Simulation summary

Task: estimate the a mean-field microkinetic model on optB88-vdW//rev-vdW-DF2 (worse than guessing on published processes) result for the thermal ALD cycle for CoSi2 on the Si-terminated (111) face of CoSi2 (first half-cycle Co(acac)2, second half-cycle SiH2Cl2) (doses: 10 Pa for 2 s then 100 Pa for 10 s, with 5 s purges, acac: acetylacetonate) (remark: this model missed its lab check; growth from the precursor alone may be false; the model has no sink for the precursor's carbon, so any that stays limits growth; saturation is unsure, as dense layers rebuild the surface; no growth of CoSi2, with solid SiO2 favoured; that may be false, as this functional puts deposition too far uphill).
Answer: net Co growth per cycle (100 °C) 0.00 atoms/nm², net Si growth per cycle (100 °C) 0.00 atoms/nm², net Co growth per cycle (300 °C) 0.00 atoms/nm², net Si growth per cycle (300 °C) 0.00 atoms/nm², net Co growth per cycle (400 °C) 0.00 atoms/nm² and net Si growth per cycle (400 °C) 0.00 atoms/nm²

Q: What does a mean-field microkinetic model on RPBE//rev-vdW-DF2 (worse than guessing on published processes) give for the Co(acac)3/SiH3N(CH3)2 thermal ALD process for CoSi on CoSi(100) with mixed Co/Si termination (doses: 10 Pa for 2 s then 100 Pa for 10 s, with 5 s purges, acac: acetylacetonate) (remark: this model missed its lab check; the model has no sink for the precursor's carbon, so any that stays limits growth; no growth of CoSi, with solid C favoured; that may be false, as this functional puts deposition too far uphill)?
A: The net Co growth per cycle (100 °C) is 0.00 atoms/nm² and the net Si growth per cycle (100 °C) is 0.00 atoms/nm².